DFT results

cubic RuNi7 [No. 225], manganese on the ruthenium site (MnRu), 1 in every 4 substituted / DFT (r2SCAN) / density of states within about 0.4 eV of the Fermi level: 1.002 states/eV per atom / spin polarisation near the Fermi level: -61.65 % / net spin moment of the cell: 29.99 μB / largest spin moment on one atom: 3.655 μB
Rh3Ni7 [C2/m], (100) surface, 12.7 Å film / DFT (r2SCAN) / magnetic moment: 0.92 μB/atom
ZrTiSi, (001) film, ca. 7 Å thick, in the ordered crystal's own setting, outermost Zr sites occupied by Nb / WC / theoretical band gap: 0.00 eV
orthorhombic Nb2MoWPt2Al10 [No. 42] / PET-OMat-S (machine-learned potential) / bulk modulus: 146 GPa
cubic Pd6Zn2B [No. 225], (1 1 1) slab, 13.7 Å thick layer / BEEF-vdW (remark: doubtful) / work function: 4.95 eV
monoclinic MnNi2S6 [No. 12], sheet, 2-layer slab / r2SCAN+rVV10 / ionization potential: 5.92 eV
rhombohedral Pt6Ga8Si [No. 148] / DFT (PBEsol) (remark: without LO-TO splitting) / highest zone-center phonon: 322 cm-1
tetragonal Cs2RhF4Cl2 [No. 139], neutral chlorine vacancy (VCl), calculated in a cell of 36 atoms / hybrid DFT (HSE06) / theoretical widest gap near the Fermi level: 1.311 eV / theoretical gap between filled and empty levels: 0.626 eV / net spin moment of the cell: 3 μB / largest spin moment on one atom: 0.712 μB